Crystal  Space group  System  Method  Remark  Result
tetragonal ZnAlGaSe4  No. 82  -  DFT (PBEsol)  -  bulk modulus 42 GPa
FeI2  -  Ga substituting for Fe in a sheet, under +0.5% of biaxial strain in its plane, 25% Ga  DFT (PBEsol)  not the ground state; doubtful: the average over energy may be far from the value at the Fermi level itself, and can even change the other way  density of states within about 0.4 eV of the Fermi level 0.847 states/eV per atom